First-principles data

DFT (r2SCAN) predicts that a Ga atom (bonded to 4 O; 2.62 Å from the defect) at interstitial H (charge +1; as a hydroxyl; nearest metals Ga at 2.4 Å, Ga at 2.5 Å, Ga at 2.6 Å, Ga at 2.8 Å and Ga at 3.1 Å) in amorphous In-Ga-O with In:Ga = 1:5 (remark: not checked against measurements; a learned potential made the glass; includes a lasting rearrangement of the glass; without the cell's charged background, about 0.2 eV higher per unit of positive charge; with the core hole its sign may differ) has an initial-state Ga 1s binding energy relative to the average for gallium in the defect-free film of 0.20 eV and an initial-state ΔBE(Ga 1s) vs. the same atom without the defect of 0.00 eV. DFT (r2SCAN) predicts that a Ga atom (bonded to 4 O; 3.56 Å from the defect) at interstitial H (charge -1; as H on metal; nearest metals Ga at 1.5 Å, In at 2.7 Å, Ga at 2.8 Å, Ga at 3.5 Å and Ga at 3.6 Å) in amorphous In-Ga-O with In:Ga = 1:2 (remark: not checked against measurements; a learned potential made the glass; usually not the lowest form at this charge; includes a lasting rearrangement of the glass; without the cell's charged background, about 0.2 eV higher per unit of positive charge; with the core hole its sign may differ) has an initial-state Ga 1s binding energy relative to the average for gallium in the defect-free film of -0.12 eV and an initial-state ΔBE(Ga 1s) vs. the same atom without the defect of -0.07 eV. DFT (r2SCAN) predicts that a Ga atom (bonded to 5 O; 2.77 Å from the defect) at interstitial H (charge -1; as H on metal; nearest metals Ga at 1.6 Å, Ga at 1.7 Å, Ga at 2.8 Å, Ga at 3.0 Å and Ga at 3.1 Å) in amorphous Ga-Zn oxide (Ga:Zn = 5:1) (remark: not checked against measurements; a learned potential made the glass; usually not the lowest form at this charge; without the cell's charged background, about 0.2 eV higher per unit of positive charge; with the core hole its sign may differ) has an initial-state Ga 1s binding energy relative to the average for gallium in the defect-free film of -0.37 eV and an initial-state ΔBE(Ga 1s) vs. the same atom without the defect of -0.21 eV. DFT (r2SCAN) predicts that a Ga atom (bonded to 4 O; 3.54 Å from the defect) at interstitial H (charge -1; as H on metal; nearest metals Zn at 1.6 Å, Zn at 2.2 Å, Zn at 2.4 Å, Zn at 2.8 Å and Ga at 2.8 Å) in amorphous Ga-Zn-O with Ga:Zn = 1:1 (remark: not checked against measurements; a learned potential made the glass; usually not the lowest form at this charge; includes a lasting rearrangement of the glass; without the cell's charged background, about 0.2 eV higher per unit of positive charge; with the core hole its sign may differ) has an initial-state Ga 1s binding energy relative to the average for gallium in the defect-free film of 0.70 eV and an initial-state ΔBE(Ga 1s) vs. the same atom without the defect of 0.28 eV. DFT (r2SCAN) predicts that a Ga atom (bonded to 5 O; 2.79 Å from the defect) at interstitial H (charge +1; as a hydroxyl; nearest metals Ga at 2.4 Å, Ga at 2.5 Å, Ga at 2.8 Å, Ga at 3.0 Å and Ga at 3.1 Å) in Ga2O3 in the amorphous phase (remark: not checked against measurements; a learned potential made the glass; includes a lasting rearrangement of the glass; without the cell's charged background, about 0.2 eV higher per unit of positive charge; with the core hole its sign may differ) has an initial-state Ga 1s binding energy relative to the average for gallium in the defect-free film of 0.09 eV and an initial-state ΔBE(Ga 1s) vs. the same atom without the defect of 0.08 eV. DFT (r2SCAN) gives a Ga atom (bonded to 4 O; 2.96 Å from the defect) at interstitial H (charge -1; as H on metal; nearest metals Ga at 1.6 Å, Ga at 2.5 Å, Ga at 2.9 Å, Ga at 3.0 Å and Ga at 3.2 Å) in amorphous Ga-Zn-O with Ga:Zn = 2:1 (remark: not checked against measurements; a learned potential made the glass; usually not the lowest form at this charge; without the cell's charged background, about 0.2 eV higher per unit of positive charge; with the core hole its sign may differ) an initial-state Ga 1s binding energy relative to the average for gallium in the defect-free film of 0.34 eV and an initial-state ΔBE(Ga 1s) vs. the same atom without the defect of 0.03 eV.